Task: estimate the PBEsol+DMFT result for Ti2TaHfN4 (#65).
Answer: largest lasting magnetic moment of any d shell in the paramagnetic regime 0.143 μ_B, highest instantaneous on-site magnetic moment of the d electrons 1.464 μ_B and mass enhancement factor 1.168

Task: estimate the PBEsol+DMFT result for GaRh2Mn (#225) (uniaxially strained by +1.5% along [001]).
Answer: largest lasting magnetic moment of any d shell in the paramagnetic regime 3.891 μ_B and highest instantaneous on-site magnetic moment of the d electrons 4.009 μ_B

Task: estimate the PBEsol+DMFT result for W3Mo (Fm-3m).
Answer: largest lasting magnetic moment of any d shell in the paramagnetic regime 0.091 μ_B, highest instantaneous on-site magnetic moment of the d electrons 1.712 μ_B and mass enhancement factor 1.026

Q: What does PBEsol+DMFT give for Al2Ru2LaB (#123)?
A: The largest lasting magnetic moment of any d shell in the paramagnetic regime is 0.053 μ_B, the highest instantaneous on-site magnetic moment of the d electrons is 1.441 μ_B and the mass enhancement factor is 1.065.

Q: What does PBEsol+DMFT give for Ni4PdCo (#156) (uniaxially strained by +2.4% along [11-20])?
A: The largest lasting magnetic moment of any d shell in the paramagnetic regime is 1.336 μ_B, the highest instantaneous on-site magnetic moment of the d electrons is 1.802 μ_B and the mass enhancement factor is 2.763.

Task: estimate the PBEsol+DMFT result for PdTeO3 (#11) (-1% equibiaxial strain in (001)).
Answer: largest lasting magnetic moment of any d shell in the paramagnetic regime 0.025 μ_B and highest instantaneous on-site magnetic moment of the d electrons 0.799 μ_B

Task: estimate the PBEsol+DMFT result for Mo2WS5Te (#156).
Answer: largest lasting magnetic moment of any d shell in the paramagnetic regime 0.000 μ_B and highest instantaneous on-site magnetic moment of the d electrons 1.764 μ_B

Task: estimate the PBEsol+DMFT result for K2RuZnC6N6 (Fm-3m).
Answer: largest lasting magnetic moment of any d shell in the paramagnetic regime 0.000 μ_B and highest instantaneous on-site magnetic moment of the d electrons 1.366 μ_B